Calculated properties

With r²SCAN, we obtain for cubic Ba₂CuTaO₆ (Fm-3m) a highest ν_NQR(O) of 1.46 MHz. Calculations on triclinic NbV₂Mo₆ (P-1) with r²SCAN yield a nearest-neighbour V–V distance of 2.62 Å, a NN V–Mo separation of 2.64 Å, a nearest-neighbour Mo–Mo distance of 2.69 Å and a NN Nb–Mo separation of 2.71 Å.